DFT results

DFT-LDA gives monoclinic Cu₃TlSeS [C2/m, #12] (remark: doubtful: the cell and its end members may not have kept one structure) an enthalpy of mixing ΔH_mix from the C2/m end members TlCu₃Se₂ and TlCu₃S₂ of 4.099 meV atom⁻¹.